Simulation summary

Task: estimate the r2SCAN meta-GGA result for Zr3NiGa3 (space group C2/m).
Answer: reflectance (λ = 450 nm) 43 %, reflectance (λ = 550 nm) 45 %, reflectance (λ = 633 nm) 48 % and reflectance (λ = 650 nm) 49 %

Task: estimate the r2SCAN meta-GGA result for La3Zn8Al3 (space group Immm).
Answer: reflectance (λ = 450 nm) 61 %, reflectance (λ = 550 nm) 63 %, reflectance (λ = 633 nm) 62 % and reflectance (λ = 650 nm) 62 %

Task: estimate the r2SCAN meta-GGA result for YCoRh2C (space group P4/mmm).
Answer: reflectance (λ = 450 nm) 49 %, reflectance (λ = 550 nm) 50 %, reflectance (λ = 633 nm) 51 % and reflectance (λ = 650 nm) 52 %

Task: estimate the r2SCAN meta-GGA result for Ba2IrPtSn4 (space group Amm2).
Answer: reflectance (λ = 450 nm) 40 %, reflectance (λ = 550 nm) 40 %, reflectance (λ = 633 nm) 43 % and reflectance (λ = 650 nm) 43 %

Task: estimate the r2SCAN meta-GGA result for CaZrP (space group P4/nmm).
Answer: reflectance (λ = 450 nm) 32 %, reflectance (λ = 550 nm) 30 %, reflectance (λ = 633 nm) 39 % and reflectance (λ = 650 nm) 40 %

Task: estimate the r2SCAN meta-GGA result for Mg2Co3Si (space group P6_3/mmc).
Answer: reflectance (λ = 450 nm) 52 %, reflectance (λ = 550 nm) 56 %, reflectance (λ = 633 nm) 60 % and reflectance (λ = 650 nm) 61 %

Q: What does r2SCAN meta-GGA give for SrCu (space group Pnma)?
A: The reflectance (λ = 450 nm) is 47 %, the reflectance (λ = 550 nm) is 62 %, the reflectance (λ = 633 nm) is 67 % and the reflectance (λ = 650 nm) is 67 %.

Q: What does r2SCAN+rVV10 give for rock-salt CeSb?
A: The reflectance (λ = 450 nm) is 37 %, the reflectance (λ = 550 nm) is 40 %, the reflectance (λ = 633 nm) is 38 % and the reflectance (λ = 650 nm) is 39 %.

Task: estimate the r2SCAN meta-GGA result for YRu6P4 (space group P-6m2).
Answer: reflectance (λ = 450 nm) 51 %, reflectance (λ = 550 nm) 49 %, reflectance (λ = 633 nm) 51 % and reflectance (λ = 650 nm) 51 %

Task: estimate the r2SCAN meta-GGA result for CaYRhGe2 (space group C2/m).
Answer: reflectance (λ = 450 nm) 46 %, reflectance (λ = 550 nm) 43 %, reflectance (λ = 633 nm) 47 % and reflectance (λ = 650 nm) 47 %

Q: What does r2SCAN meta-GGA give for Y7Ir3 (space group P6_3mc)?
A: The reflectance (λ = 450 nm) is 49 %, the reflectance (λ = 550 nm) is 44 %, the reflectance (λ = 633 nm) is 54 % and the reflectance (λ = 650 nm) is 55 %.

Task: estimate the r2SCAN+rVV10 result for BaSr2Al2Sb4 (space group C2/m).
Answer: reflectance (λ = 450 nm) 43 %, reflectance (λ = 550 nm) 39 %, reflectance (λ = 633 nm) 40 % and reflectance (λ = 650 nm) 41 %

Task: estimate the r2SCAN meta-GGA result for TaNiRhZn (space group F-43m).
Answer: reflectance (λ = 450 nm) 54 %, reflectance (λ = 550 nm) 50 %, reflectance (λ = 633 nm) 49 % and reflectance (λ = 650 nm) 49 %

Q: What does r2SCAN meta-GGA give for ScMgPdGa (space group F-43m)?
A: The reflectance (λ = 450 nm) is 28 %, the reflectance (λ = 550 nm) is 41 %, the reflectance (λ = 633 nm) is 55 % and the reflectance (λ = 650 nm) is 58 %.

Q: What does r2SCAN meta-GGA give for D024 TiPt3 (space group P63/mmc)?
A: The reflectance (λ = 450 nm) is 68 %, the reflectance (λ = 550 nm) is 60 %, the reflectance (λ = 633 nm) is 60 % and the reflectance (λ = 650 nm) is 60 %.

Q: What does r2SCAN meta-GGA give for Mg2Zr3Au3 (space group P63/mcm)?
A: The reflectance (λ = 450 nm) is 51 %, the reflectance (λ = 550 nm) is 63 %, the reflectance (λ = 633 nm) is 65 % and the reflectance (λ = 650 nm) is 65 %.